1. ordered TiGe₀.₁₂₅Si₀.₈₇₅ in No. 2: DFT (r2SCAN) work of adhesion to Ni(001) by r2SCAN 3.92 J/m², energy of the interface with Ni(001) by r2SCAN 0.51 J/m², wetting ratio with Ni(001) by r2SCAN 0.76